DFT results

| Formula | Case | Method | Remark | Result |
|---|---|---|---|---|
| gas-phase formation of Mo(CH2CHCH2)3Cl and Al(CH2CHCH2)Cl2 from Mo(CH2CHCH2)4 and AlCl3 via ligand exchange | - | ωB97X-D3(BJ) | - | Mo-Cl distance (new bond in the first product) 2.39 Å; Mo-Cl Mayer bond order (new bond in the first product) 0.99; Hirshfeld charge on the Mo in the first product 0.54 e; Al-C distance (new bond in the second product) 1.94 Å; Al-C Mayer bond order (new bond in the second product) 1.52; Hirshfeld charge on the Al in the second product 0.48 e |
| hydroxylated h-La2O3(0001) slab carrying 10.0 OH groups per nm² | band of the bend of OH bonded to three La (the highest in wavenumber of 3 such; one mode per cell) at the reacting site after the step O-HfCl3* + H2O → O-HfCl2(OH)* + HCl (earlier: HfCl4 binds at O-H and loses Cl as HCl), simulation cell of 1.2 nm² | rev-vdW-DF2 | not checked against measurements; one of several forms of this termination; the product may have lower forms | infrared intensity (per cell, field normal to the surface) 0.3 km/mol |